Li2Ag4ZnPb in #166; rSCAN; density of states N(E) averaged over approximately E_F ± 0.2 eV 0.264 states/eV per atom
NbMo in #166; AM05; density of states N(E) averaged over approximately E_F ± 0.2 eV 0.920 states/eV per atom; mean Fermi speed 5.708 10⁵ m/s
ScVIr6B in #216, in the unit cell of ScNbIr6B; DFT (PBE); density of states N(E) averaged over approximately E_F ± 0.2 eV 0.569 states/eV per atom; spin polarization P close to the Fermi level 33.10 %; highest spin moment of any atom 0.660 Bohr magnetons
LiMo3S6 in #164; DFT (r2SCAN); density of states N(E) averaged over approximately E_F ± 0.2 eV 0.531 states/eV per atom
Ni2Cu3Al3 in C2/m, on the lattice of Ag2Cu3Al3; DFT (PBEsol); density of states N(E) averaged over approximately E_F ± 0.2 eV 0.449 states/eV per atom
In2B2N3P in Pmm2; DFT (PBE); density of states N(E) averaged over approximately E_F ± 0.2 eV 0.411 states/eV per atom
Fe2Co4InSi in #166; WC; density of states N(E) averaged over approximately E_F ± 0.2 eV 0.552 states/eV per atom; spin polarization P close to the Fermi level -29.11 %; highest spin moment of any atom 2.788 Bohr magnetons
B2 RuAl in Pm-3m, +2.4% biaxial strain in the (001) plane; DFT (PBE); density of states N(E) averaged over approximately E_F ± 0.2 eV 0.813 states/eV per atom; mean Fermi speed 5.398 10⁵ m/s; total energy per atom referenced to zero strain 15.28 meV/atom; average in-plane stress (tensile positive) 7.307 GPa
CaLi2Si2 in #139, under an applied pressure of 6 GPa; DFT (PBE); density of states N(E) averaged over approximately E_F ± 0.2 eV 0.285 states/eV per atom
Ti4MoN5 in #166, uniaxial strain ε = +1.5% along [0001]; DFT (PBEsol); density of states N(E) averaged over approximately E_F ± 0.2 eV 0.424 states/eV per atom; total energy per atom referenced to zero strain 2.216 meV/atom; uniaxial normal stress (compression negative) 5.575 GPa
B2 NiAl in Pm-3m, +1.6% biaxial strain in the (110) plane, other dimensions held; DFT (PBEsol); density of states N(E) averaged over approximately E_F ± 0.2 eV 0.423 states/eV per atom; mean Fermi speed 7.270 10⁵ m/s; total energy per atom referenced to zero strain 7.172 meV/atom; average in-plane stress (tensile positive) 6.054 GPa
corundum-type Ti2O3 in R-3c, +1% uniaxial strain along [11-20], other dimensions held; GFN1-xTB (tight binding); density of states N(E) averaged over approximately E_F ± 0.2 eV 1.830 states/eV per atom; total energy per atom referenced to zero strain 0.982 meV/atom; uniaxial normal stress (compression negative) 2.406 GPa
NbMoSe2Te2 in #187, under an applied pressure of 4.5 GPa; vdW-DF-cx (remark: doubtful: the average over energy may be far from the value at the Fermi level itself, and can even change the other way); density of states N(E) averaged over approximately E_F ± 0.2 eV 0.826 states/eV per atom
PbBi2SnO6 in #123, under an applied pressure of 1.5 GPa; DFT (PBEsol); density of states N(E) averaged over approximately E_F ± 0.2 eV 0.153 states/eV per atom
Ag2MnSn in Fm-3m; TPSS; density of states N(E) averaged over approximately E_F ± 0.2 eV 0.316 states/eV per atom; mean Fermi speed 7.352 10⁵ m/s; spin polarization P close to the Fermi level -34.14 %; highest spin moment of any atom 3.975 Bohr magnetons
PbGeCS in #156, ε_biax = -1.5% in the (0001) plane, all other strains zero; PBEsol+D3(BJ) (remark: doubtful); density of states N(E) averaged over approximately E_F ± 0.2 eV 0.154 states/eV per atom
Fe3Ag in #221; DFT (PBEsol); density of states N(E) averaged over approximately E_F ± 0.2 eV 0.992 states/eV per atom; spin polarization P close to the Fermi level -63.30 %; Voigt–Reuss–Hill shear modulus 62.34 GPa; isotropic Young's modulus in the Voigt–Reuss–Hill (VRH) scheme 167.6 GPa; elastic constant C11 214.2 GPa; elastic constant C12 162.1 GPa
AgCuGeSe3 in #8; revTPSS; density of states N(E) averaged over approximately E_F ± 0.2 eV 0.156 states/eV per atom
gold dioxide in #141; DFT (PBEsol); density of states N(E) averaged over approximately E_F ± 0.2 eV 0.382 states/eV per atom; ΔE relative to Fd-3m -26.20 meV/atom
α-tin; LDA (VWN)+SOC; density of states N(E) averaged over approximately E_F ± 0.2 eV 0.104 states/eV per atom
Ge2Si in I4/mmm; DFT (PBE); density of states N(E) averaged over approximately E_F ± 0.2 eV 0.428 states/eV per atom; mean Fermi speed 11.99 10⁵ m/s
CrRu3Si4 in R3, on the lattice of CrCo3Si4; DFT (PBEsol); density of states N(E) averaged over approximately E_F ± 0.2 eV 0.599 states/eV per atom
MoReS2Te2 in #156; LAK; density of states N(E) averaged over approximately E_F ± 0.2 eV 0.407 states/eV per atom
Hf3Nb2CN4 in R-3m; DFT (PBEsol); density of states N(E) averaged over approximately E_F ± 0.2 eV 0.342 states/eV per atom